Simulation summary

formula & symmetry & system & functional & remark & result \\
\hline
PdIrRh & P3̄m1 & - & r2SCAN & - & Rh-site V_zz -0.05 ×10²¹ V/m²; Ir-site V_zz 1.45 ×10²¹ V/m²; EFG asymmetry (Ir) 0.00; magnitude of e²qQ/h at the Ir site 28.7 MHz; highest zero-field quadrupole resonance frequency of the Ir nuclei 14.3 MHz \\
GeBi₂Te₄/PtSe₂ bilayer & - & - & r²SCAN+rVV10 with HSE06 band edges & this method failed a lab check: barrier for holes & ΔE_v (PtSe₂ relative to GeBi₂Te₄) -0.448 eV \\
Zn₃PtHf₄ & Pmm2 & - & r2SCAN & - & Pt-site V_zz 29.7 ×10²¹ V/m²; EFG asymmetry (Pt) 0.01 \\
m-HfO₂ & - & Ba on the Hf site paired with C on the O site & HSE06 & - & metastable transition level ε(3+/2+) measured from the VBM 1.65 eV; metastable transition level ε(3+/2+) measured down from the CBM 4.07 eV; metastable transition level ε(+/0) measured from the VBM 3.56 eV; metastable transition level ε(+/0) measured down from the CBM 2.16 eV; metastable transition level ε(3-/4-) measured from the VBM 4.21 eV; metastable transition level ε(3-/4-) measured down from the CBM 1.51 eV \\
Ca2IrGa3 & R-3m & 193Ir Mössbauer spectrum & r2SCAN & - & quadrupolar splitting for Ir 0.48 mm/s; Ir-site V_zz 3.14 ×10²¹ V/m²; EFG asymmetry (Ir) 0.00 \\
RhRuMnHf & F4̄3m & - & r²SCAN+SOC & - & MAE per unit volume -0.45 MJ/m³; magnetic anisotropy energy (MAE) -0.18 meV per magnetic atom \\
Ca4TiN4 & P-1 & S on N's site, site 2i at 0.12 0.17 0.57, in the growth that favours it most & r²SCAN with HSE06 band edges & further charges may be stable & formation energy (charge +1, Fermi level at VBM) -0.54 eV \\
AuCoSe₂ & R3̄m & 197Au Mössbauer spectrum & r2SCAN & - & quadrupolar splitting for Au -4.29 mm/s; Au-site V_zz -40.4 ×10²¹ V/m²; EFG asymmetry (Au) 0.00 \\
Be₂MgS₃ & Cc & - & r2SCAN & signs depend on the cell's orientation & linear electro-optic coefficient r11 0.28 pm/V; linear electro-optic coefficient r62 -0.19 pm/V; linear electro-optic coefficient r42 0.08 pm/V; linear electro-optic coefficient r51 0.08 pm/V \\
K₃TbP₂O₈ & P2₁/m & calculated at 300 K & r2SCAN & - & % of heat-carrying phonon scattering from 4ph processes 8; coherences' conductivity κ_C as a percentage of total lattice thermal conductivity 21 \\
Ba₃SiO & Imma & holes & HSE06+SOC & - & absolute Seebeck coefficient S(T = 600 K) at doping level N = 1e+18 cm⁻³ 242 μV K⁻¹; absolute Seebeck coefficient S(T = 600 K) at doping level N = 1e+19 cm⁻³ 301 μV K⁻¹; absolute Seebeck coefficient S(T = 600 K) at doping level N = 1e+20 cm⁻³ 161 μV K⁻¹; absolute Seebeck coefficient S(T = 600 K) at doping level N = 1e+21 cm⁻³ 85 μV K⁻¹ \\
PuPt4Au & F-43m & - & r2SCAN & - & Pt-site V_zz -22.5 ×10²¹ V/m²; EFG asymmetry (Pt) 0.00; Au-site V_zz -1.38 ×10²¹ V/m²; EFG asymmetry (Au) 0.00; magnitude of e²qQ/h at the Au site 18.2 MHz; highest zero-field quadrupole resonance frequency of the Au nuclei 9.10 MHz \\
zinc-blende Ge₀.₅Si₀.₅ & F4̄3m & Mg on the Ge site & HSE06 & further charges may be stable & transition level ε(0/-) measured from the VBM 0.38 eV; transition level ε(0/-) measured down from the CBM 0.72 eV; transition level ε(-/2-) measured from the VBM 0.73 eV; transition level ε(-/2-) measured down from the CBM 0.36 eV \\
low-pressure Mg₃BN₃ & - & O on the N site, defect on 2c at 1/3, 2/3, 0.25, in the growth limit where it forms most readily & r²SCAN with HSE06 band edges & - & formation energy (charge 0, Fermi level at VBM) 0.82 eV \\
AuBaSb & P6₃/mmc & - & r²SCAN+rVV10 & - & Au-site V_zz 42.8 ×10²¹ V/m²; EFG asymmetry (Au) 0.00 \\
Cr2Co3Ir3 & Amm2 & - & r²SCAN+SOC & - & MAE per unit volume 7.75 MJ/m³; magnetic anisotropy energy (MAE) 0.99 meV per magnetic atom \\
UHgKBr₆ & P3̄1c & - & r²SCAN+U & - & magnitude of e²qQ/h at the Hg site 7.63 MHz; highest zero-field quadrupole resonance frequency of the Hg nuclei 3.82 MHz \\
Ag₄PtCa₅ & P4/mmm & - & r2SCAN & - & Pt-site V_zz -5.15 ×10²¹ V/m²; EFG asymmetry (Pt) 0.00 \\
IrNiHf & Cmcm & - & r2SCAN & - & Hf-site V_zz -6.59 ×10²¹ V/m²; magnitude of e²qQ/h at the Hf site 537 MHz; highest zero-field quadrupole resonance frequency of the Hf nuclei 104 MHz \\
In₃MnSc₃Ge₂ & P6̄2m & - & r²SCAN+SOC & - & Mn orbital moment for magnetization along the c axis 0.010 μB; orbital moment per Mn atom (M ∥ a) 0.015 μB \\
MgGeSb₂ & I4̄2d & Mn on the Mg site, defect formation energy minimized over growth conditions & r²SCAN+rVV10 with HSE06 band edges & - & formation energy (charge +2, Fermi level at VBM) 1.19 eV; formation energy (charge +1, Fermi level at VBM) 0.72 eV; formation energy (charge 0, Fermi level at VBM) 0.40 eV \\
MnCu4Au & Cmmm & - & r²SCAN+SOC & - & orbital moment per Mn atom (M ∥ a) 0.002 μB; orbital magnetic moment of manganese with spins along the b axis -0.006 μB \\
Ba4AgGa & P4/mmm & - & r²SCAN+rVV10 & - & EFG asymmetry (Ag) 0.00; EFG asymmetry (Ga) 0.00 \\
YInSe3 & R3m & - & r²SCAN+rVV10 & - & √⟨u_c²⟩ of Y at 298 K 0.118 angstrom; rms displacement of Y perpendicular to c at 298 K 0.091 angstrom; √⟨u_c²⟩ of In at 298 K 0.115 angstrom; rms displacement of In perpendicular to c at 298 K 0.113 angstrom; √⟨u_c²⟩ of Se at 298 K 0.111 angstrom; rms displacement of Se perpendicular to c at 298 K 0.105 angstrom \\